reaction Pt(Cp)* → Pt* + (Cp)* on Pt(111) by r²SCAN+rVV10//rev-vdW-DF2 (remark: the same calculation in rev-vdW-DF2 missed its lab check) -> activation barrier from the adsorbed reactant 0.34 eV
Ni(iPr-amd)2 adsorbed on Al/Ni-terminated NiAl(110) precovered with 21.9 Ni per nm², 1.64 nm² cell, iPr-amd: N,N'-diisopropylacetamidinate by optB88-vdW//rev-vdW-DF2 (remark: the same calculation in rev-vdW-DF2 missed its lab check on clean surfaces) -> adsorption energy (negative if bound) -4.81 eV
rock salt MgO, B-Sc pair (B_Mg–Sc_Mg), in its lowest form at each charge by r2SCAN (remark: not checked against measurements) -> relaxation volume (charge +2, Fermi level at the valence band top) 8.2 Å³, relaxation volume (charge +2, Fermi level at the conduction band bottom) 27.8 Å³, slope of the formation energy with tensile biaxial strain in the (001) plane (charge +2, Fermi level at the valence band top, minimum over orientations) -123 meV/%, slope of the formation energy with tensile biaxial strain in the (001) plane (charge +2, Fermi level at the valence band top, maximum over orientations) -109 meV/%, slope of the formation energy with tensile strain under uniaxial stress along [110] (charge +2, Fermi level at the valence band top, minimum over orientations) -81 meV/%, slope of the formation energy with tensile strain under uniaxial stress along [110] (charge +2, Fermi level at the valence band top, maximum over orientations) -34 meV/%
strained Si pseudomorphic on Si0.75Ge0.25(001), Si atom (bonded to 4 Si at 2.36 to 2.37 Å; 4.1 Å from the defect's centre; 0.7 Å into the Si from the interface) at interstitial H (charge +1; 1.3 Å into the Si from the interface) in a stack by PBEsol ΔSCF on HSE06 geometries (remark: atoms' shifts narrowly missed their lab check; one small model of the interface; the frozen core made Si's shifts 12% too large in test molecules; includes this model's interface dipole) -> core-level Si 2p binding-energy shift (relative to the mean line inside the Si0.75Ge0.25 without the defect) 0.25 eV, initial-state part of the Si 2p shift (relative to the mean line inside the Si0.75Ge0.25 without the defect) 0.23 eV, final-state (screening) part of the Si 2p shift (relative to the mean line inside the Si0.75Ge0.25 without the defect) 0.02 eV
oxygen vacancy near the SiO2/GaN(1-100) interface, 2.3 Å into the amorphous SiO2 from interface 1, at a site bonded to 2 Si by TASK (remark: one site in one model; the same calculation in HSE06 missed its lab check) -> effective correlation energy U (charge +1) -0.54 eV
tantalum carbide TaC (Fm-3m, no. 225), in tension along [111], other stresses relaxed by PBEsol (remark: the same calculation in r2SCAN missed its lab check; in r2SCAN an instability sets in before the peak) -> ideal tensile strength (first peak of the true stress) 85.1 GPa
VOCl3 + SiH(CH3)3 → VH(O)Cl2 + SiCl(CH3)3 ligand-exchange transition state in the gas phase, singlet path by ωB97X-D3(BJ) -> Si-Cl distance (forming bond) 2.46 Å, Si-Cl Mayer bond order (forming bond) 0.49
GeH4 on W(110) bearing a (2×1) half layer of O at threefold sites, coverage 0.88 per nm², intact by vdW-DF2 (remark: not checked against measurements; at best metastable, as a reacted form is lower in r2SCAN+rVV10) -> adsorption energy (negative if bound) -0.23 eV
beta-Si3N4, Mg-Ti pair (Mg_Si–Ti_Si), in its lowest form at each charge by r2SCAN (remark: not checked against measurements) -> relaxation volume (charge -1, Fermi level at the valence band top) 16.9 Å³, relaxation volume (charge -1, Fermi level at the conduction band bottom) 14.5 Å³
one substitutional Ta in the first layer of Ni(111) in its ferromagnetic state by RPBE on rescaled rev-vdW-DF2 geometries (remark: the same calculation in rev-vdW-DF2 missed its lab check on pure metals) -> substitution energy (Ta taken from solid Ta, Ni returned to ferromagnetic solid Ni) -0.57 eV, segregation energy (from the like site 4.0 Å deep, negative if this site is favored) 0.31 eV
orthorhombic Hf0.5Zr0.5O2(100) on amorphous SiO2, O atom (bonded to 2 Hf at 2.06 to 2.36 Å and 2 Zr at 2.14 to 2.28 Å; 2.4 Å from the defect's centre; 5.4 Å into the orthorhombic Hf0.5Zr0.5O2 from the interface) at an O vacancy (charge +1; spin moment 1 μB; 4.5 Å into the orthorhombic Hf0.5Zr0.5O2 from the interface) in a stack by PBEsol ΔSCF on HSE06 geometries (remark: atoms' shifts narrowly missed their lab check; one small model of the interface; the alloy is an ordered stand-in; the mean of any spin-split line) -> core-level O 1s binding-energy shift (relative to the mean line inside the orthorhombic Hf0.5Zr0.5O2 without the defect) 0.37 eV
a-SiO2-coated MoS2 monolayer, O atom (bonded to 2 Si at 1.62 to 1.65 Å with an angle of 119°; 2.7 Å from the defect's centre; 6.0 Å into the amorphous SiO2 from the other interface) at an O vacancy (charge 0; 7.6 Å into the amorphous SiO2 from the interface) in a stack by PBEsol ΔSCF on HSE06+D3(BJ) geometries (remark: atoms' shifts narrowly missed their lab check; one small model of the interface) -> core-level O 1s binding-energy shift (relative to the mean line inside the amorphous SiO2 without the defect) -0.25 eV, initial-state part of the O 1s shift (relative to the mean line inside the amorphous SiO2 without the defect) -0.04 eV, final-state (screening) part of the O 1s shift (relative to the mean line inside the amorphous SiO2 without the defect) -0.21 eV
Al on Ga's site near the interface of amorphous Al2O3 on β-Ga2O3(-201), 0.5 Å into the β-Ga2O3 from interface 1 by HISS (remark: one site in one model; shallow levels aren't counted) -> stable charge across the gap of β-Ga2O3 0.00 e
reaction Co(iPr-dad)2* → Co(CH3CH(CH3)NCHCNCH(CH3)CH3)(iPr-dad)* + H* on Co/Si-terminated CoSi2(110), iPr-dad: 1,4-diisopropyl-1,4-diazabutadiene by rev-vdW-DF2 (remark: this method puts whole depositions too far uphill) -> reaction energy (each species adsorbed separately) -2.03 eV
hydroxylated wurtzite ZnO(0001) surface with 5.6 OH per nm² in bridge sites, surface O atom (bonded to H and 3 Zn; 0.1 Å above the adsorbate-free surface's top heavy atom) beside intact adsorbed iPrOH, coverage 0.92 per nm² by HSE06 ΔSCF on r²SCAN+rVV10 geometries (remark: the slab has an unscreened polarization field; the slab's own field lowers the top's lines by roughly 0.2 eV against the substrate's; at best metastable, as a reacted form is lower; a bond of the surface opens) -> core-level O 1s binding energy (from the vacuum level of the adsorbate-free surface, calibrated to one measured line) 534.35 eV, core-level O 1s binding-energy shift (relative to the substrate's own line) 1.24 eV
indium antimonide InSb (F-43m, no. 216), cleavage on the (111) plane, with a stepped cut in a cell of 9.27 × 9.27 Å at 60° by PBEsol on rescaled r²SCAN geometries (remark: not checked against measurements; may depend on the slab's thickness) -> relaxed work of separation (both faces together, for the lowest structure found in r2SCAN) 0.983 J/m²
wurtzite AlN (P63mc), Mo on Al's site, charge +2, spin 1/2, about Cs symmetry, nucleus: N with 1 Mo at 1.91 Å and 3 Al at 1.94 to 1.97 Å, 1.91 Å from the atom with the most spin, mean of 2 alike by HSE06 -> principal ¹⁴N hyperfine value (smallest in size) 4.18 MHz, principal ¹⁴N hyperfine value (middle in size) -4.33 MHz, principal ¹⁴N hyperfine value (largest in size) -4.80 MHz, core-polarization part of the isotropic ¹⁴N hyperfine coupling -1.42 MHz
ZrSi2 (Cmcm), Nb on Si's site, the lowest of the inequivalent sites, rich limits set by the pure elements or spontaneous vacancies, ignoring other compounds by RPBE on r²SCAN geometries (remark: not checked against measurements) -> solution energy (Zr-rich, Nb from bulk Nb) 0.53 eV, solution energy (Si-rich, Nb from bulk Nb) 1.36 eV
cubic GaAs, Co at the Ga position (Co_Ga), charge -1, spin 3/2, about Td symmetry, nucleus: As with 4 Ga at 2.45 to 2.46 Å, 6.18 Å from the atom with the most spin, mean of 12 alike by r²SCAN on HSE06 geometries -> quadrupole coupling eQVzz/h of ⁷⁵As -6.50 MHz, net spin on the atom (in its Voronoi cell) 0.011 electrons
gaseous GaMe(OSiH3), name: methyl(siloxo)gallium by G0W0@ωB97X-D3(BJ)//ωB97X-D3(BJ) (remark: not checked against measurements) -> binding energy of occupied level 7 (counted from the highest, with levels of like energy grouped) 14.5 eV, binding energy of occupied level 8 (counted from the highest, with levels of like energy grouped) 15.0 eV, binding energy of occupied level 9 (counted from the highest, with levels of like energy grouped) 17.8 eV, binding energy of occupied level 10 (counted from the highest, with levels of like energy grouped) 22.5 eV, binding energy of occupied level 11 (counted from the highest, with levels of like energy grouped) 26.3 eV, binding energy of occupied level 12 (counted from the highest, with levels of like energy grouped) 29.6 eV
polar orthorhombic HfO2 (Pca2_1, no. 29), Sc-Ta pair (Sc_Hf–Ta_Hf), charge +1, spin 1/2, about C1 symmetry, nucleus: Hf with 7 O at 2.03 to 2.26 Å, 2.24 Å from the atom with the most spin by HSE06 (remark: the electron may be partly the host's own) -> net spin on the atom (in its Voronoi cell) -0.010 electrons, net d spin on the atom (in its PAW sphere) -0.010 electrons
wurtzite GaN (P63mc), B on Ga's site next to In on Ga's site, in its lowest form at each charge by HSE06 (remark: not checked against measurements) -> transition level above the valence band top at a hydrostatic volume change of +1.5% (+1/0) 0.260 eV, transition level above the valence band top at -2% biaxial strain in the (001) plane (+1/0) 0.016 eV, transition level above the valence band top at +2% biaxial strain in the (001) plane (+1/0) 0.065 eV, transition level above the valence band top at -1% strain under uniaxial stress along [100] in the most favourable orientation (+1/0) 0.075 eV, transition level above the valence band top at +1% strain under uniaxial stress along [100] in the most favourable orientation (+1/0) 0.110 eV
one Se atom on free-standing graphene with a divacancy whose 4 rim atoms are replaced by O by HSE06-D3(BJ) on r²SCAN+rVV10 geometries (remark: r2SCAN+rVV10 missed the one such barrier measured; bonds of the sheet break open; partly strain, at r2SCAN+rVV10's lattice constant) -> energy relative to the free atom (at the transition state for passing through) 1.04 eV
HI adsorbed on Ir(111) precovered with 1.9 hfac per nm², 1.61 nm² cell, hfac: hexafluoroacetylacetonate by r²SCAN+rVV10//rev-vdW-DF2 (remark: the same calculation in rev-vdW-DF2 missed its lab check on clean surfaces) -> adsorption energy (negative if bound) -0.96 eV
a-Ga-Zn-O (cation ratio Ga:Zn = 1:5), Zn atom (bonded to 4 O; 3.22 Å from the defect) at an O vacancy holding one H (charge -1; as H on metal; the missing O was bonded to 4 Zn; nearest metals Zn at 1.6 Å, Zn at 1.8 Å, Zn at 1.8 Å, Zn at 2.5 Å and Zn at 3.4 Å) by LAK on r²SCAN geometries (remark: such values missed their lab check; a learned potential made the glass; metals trap two of the electrons, and in HSE06 such forms are almost never as stable as charge +1) -> quadrupole coupling C_Q of ⁶⁷Zn -19.1 MHz
reaction MoH2Cp2* → MoHCp2* + H* on Mo(321) precovered with 1.8 (Cp) per nm², 1.67 nm² cell by RPBE//rev-vdW-DF2 -> energy of the transition state less that on the clean surface, both relative to the gas 1.84 eV
Si-terminated MnP-type RhSi(011) with Sc substituted for one Rh atom 0.5 Å below the surface, axes b < a < c, Sc relaxes off the site by rev-vdW-DF2 (remark: this method missed its lab check on pure metals) -> substitution energy (Sc taken from solid Sc, Rh returned to solid Rh) 0.31 eV, segregation energy (from the like site 3.3 Å deep, negative if this site is favored) -0.50 eV
a-In-Ga-O (cation ratio In:Ga = 1:5), Ga atom (bonded to 4 O; to 5 O without the defect; 2.59 Å from the defect) at an O vacancy with two H 4.2 and 7.2 Å away (charge +2; as one H on metal and a hydroxyl; the missing O was bonded to 3 Ga; the metals nearest to the vacant site are Ga at 1.9 Å, Ga at 2.2 Å, Ga at 2.3 Å, Ga at 3.0 Å and Ga at 3.0 Å) by r2SCAN (remark: not checked against measurements; a learned potential made the glass; without the cell's charged background, about 0.2 eV higher per unit of positive charge; with the core hole its sign may differ) -> initial-state Ga 1s binding-energy shift (relative to its element's mean in the defect-free film) 0.22 eV, initial-state Ga 1s binding-energy shift (relative to the same atom without the defect) 0.24 eV
SiO2 on biaxially strained Si0.75Ge0.25(001) (in-plane lattice constant of Si), Si dangling bond (backed by two Si and one Ge, a centre of the Pb family) with As in place of the Si near the interface, 0.9 Å into the Si0.75Ge0.25 from interface 1 by HISS (remark: one site in one model; shallow levels aren't counted) -> stable charge across the gap of Si0.75Ge0.25 0.00 e
the gas-phase ligand exchange Pt(CH3)2(cod) + SiCl4 → Pt(CH3)(cod)Cl + SiCl3CH3, cod: 1,5-cyclooctadiene by ωB97M-V//ωB97X-D3(BJ) -> Eckart tunneling factor at the highest transition state (100 °C) 1, Eckart tunneling factor at the highest transition state (200 °C) 1, Eckart tunneling factor at the highest transition state (300 °C) 1, Eckart tunneling factor at the highest transition state (400 °C) 1
a-Ga-Zn-O (cation ratio Ga:Zn = 1:2), O atom (bonded to 2 Ga and 1 Zn at 1.85 to 1.93 Å), defect-free, quenched sample 6 by r²SCAN with semicore states (remark: such values missed their lab check; a learned potential made the glass) -> quadrupole coupling C_Q of ¹⁷O 2.64 MHz
the reaction Ru(PF3)4* → Ru(PF3)3* + PF3* on Al/Ru-terminated RuAl(110) by rev-vdW-DF2 -> Ru-P distance in the transition state (breaking bond) 2.91 Å, magnitude of the transition state's imaginary frequency (rigid slab) 59 cm-1, net Bader charge on the adsorbate in the transition state -0.71 e, zero-point correction to the forward barrier 0.01 eV